Computed values

* gaseous Ru(vtms)(CO)3, name: tricarbonyl(vinyltrimethylsilane)ruthenium: ωB97M-V without VV10//ωB97X-D3(BJ) (remark: not checked against measurements) mean static electronic polarizability volume α′ 24.7 Å³
* gaseous As(NH2)(OtBu)2, name: aminobis(tert-butoxy)arsine: ωB97M-V without VV10//ωB97X-D3(BJ) (remark: not checked against measurements) mean static electronic polarizability volume α′ 22.0 Å³
* gaseous PH2(hmds), name: (bis(trimethylsilyl)amino)phosphine: ωB97M-V without VV10//ωB97X-D3(BJ) (remark: not checked against measurements) mean static electronic polarizability volume α′ 23.1 Å³
* gaseous Co(CO)(NO)(PMe3), name: carbonyl(nitrosyl)(trimethylphosphine)cobalt: ωB97M-V without VV10//ωB97X-D3(BJ) (remark: not checked against measurements; spin-contaminated) mean static electronic polarizability volume α′ 19.0 Å³
* gaseous Nb(tBu)Cl4, name: (tert-butyl)tetrachloroniobium: ωB97M-V without VV10//ωB97X-D3(BJ) (remark: not checked against measurements) mean static electronic polarizability volume α′ 23.1 Å³
* gaseous Zr(NMe2)3(OSiH3), name: tris(dimethylamido)(siloxo)zirconium: ωB97M-V without VV10//ωB97X-D3(BJ) (remark: not checked against measurements) mean static electronic polarizability volume α′ 26.7 Å³
* gaseous ScH(NMe2)2, name: bis(dimethylamido)hydridoscandium: ωB97M-V without VV10//ωB97X-D3(BJ) (remark: not checked against measurements) mean static electronic polarizability volume α′ 16.9 Å³
* gaseous RhCp(CO)(thf), name: carbonyl(cyclopentadienyl)(tetrahydrofuran)rhodium: ωB97M-V without VV10//ωB97X-D3(BJ) (remark: not checked against measurements) mean static electronic polarizability volume α′ 22.8 Å³
* gaseous Te(OiPr)2, name: diisopropoxotellurium: ωB97M-V without VV10//ωB97X-D3(BJ) (remark: not checked against measurements) mean static electronic polarizability volume α′ 18.6 Å³